First-principles data

Task: estimate the PBEsol result for a neutral Bi vacancy in CaRuBi2O8 (space group P2/m) (24-atom cell).
Answer: mean outward displacement of first-shell atoms from the defect site 0.277 Å and maximum atomic displacement in the host lattice 0.712 Å

Q: What does MACE-MPA-0 (machine-learned potential) give for Sn substituting for W in MnWN2 (space group P63/mmc) (1 in 8)?
A: The substitution energy E<sub>sub</sub> is 4.78 eV.

Q: What does rVV10 give for a neutral vacant Se site (VSe) (site 3 of 4) in S<sub>2</sub>Se<sub>4</sub>Sn<sub>2</sub>Ta (space group #156) (36-atom simulation cell, with respect to the elemental phases)?
A: The defect formation energy is 0.97 eV.

Q: What does r2SCAN give for Ge<sub>4</sub>NiPd<sub>3</sub> (space group #6)?
A: The enthalpy of formation is -0.37 eV/atom.

Q: What does SevenNet-0 (machine-learned potential) give for the (11-20) surface plane of AsKO<sub>6</sub>Se (space group #149) (7.3 Å thick)?
A: The surface energy per unit area is 0.41 J/m2.

Task: estimate the LDA result for the (1 0 0) surface plane of INZn<sub>2</sub> (space group #62) (9.5 Å thick).
Answer: calculated min. direct gap 1.220 eV

Q: What does PET-OMat-S (machine-learned potential) give for a neutral vacant Fe site (VFe) (site 1 of 4) in B<sub>4</sub>Fe<sub>5</sub>Ni<sub>3</sub> (space group #38) (36-atom simulation cell, with respect to the elemental phases)?
A: The defect formation energy is 1.35 eV.

Q: What does HSE06 give for the (0 0 1) surface plane of MgScZn<sub>3</sub> (space group #63) (4.3 Å thick)?
A: The density of electronic states g(E) within roughly 0.2 eV on either side of the Fermi level is 0.571 states/eV per atom.

Q: What does PBEsol give for a neutral Co vacancy in Fe2CoPt9 (space group P4/mmm) (48-atom cell) (remark: not the ground state)?
A: The density of electronic states g(E) within roughly 0.4 eV on either side of the Fermi level is 1.095 states/eV per atom, the spin polarization P close to the Fermi level is -33.15 % and the largest local spin magnetic moment μ<sub>spin</sub> is 3.260 Bohr magnetons.

Task: estimate the HISS result for a freestanding sheet of Hf<sub>2</sub>S<sub>5</sub>SeTi (space group #8) (2L).
Answer: ionization potential (IP) 6.88 eV

Q: What does BEEF-vdW give for a Ge-on-Al substitution (GeAl) (next to 3 Ag, 5 Al and 5 Cu) in AgAl<sub>5</sub>Cu<sub>2</sub> (space group #8) (sublattice concentration 1/15) (remark: doubtful: it includes the strain energy of another functional's geometry)?
A: The substitution energy E<sub>sub</sub> is 0.64 eV.

Q: What does r2SCAN give for La<sub>3</sub>Pb<sub>4</sub>Ru<sub>4</sub>Si<sub>4</sub>Y (space group #8)?
A: The ρ is 8.702 g/cm³, the mean nearest-neighbour distance is 2.628 Å, the cell length a is 9.079 Å, the cell length b is 8.755 Å, the c-axis length is 9.336 Å and the conventional-cell β is 107.8 °.